Simulation summary

With r²SCAN shifted to the HSE06 gap, we obtain for Cd1 O6 Pb2 Te1 (C2/c, monoclinic) a refractive index extrapolated to infinite wavelength of 2.23, an ion-clamped dielectric constant of 4.95, a refractive index at a wavelength of 589 nm of 2.30, a long-wavelength Δn of 0.014, a 589 nm birefringence of 0.018 and an Abbe number of 22.